MACE-MPA-0 (machine-learned potential) predicts that Gd2Rh6BC in Fm-3m, #225 (remark: without LO-TO splitting) has an ω_max(Γ) of 527 cm^-1.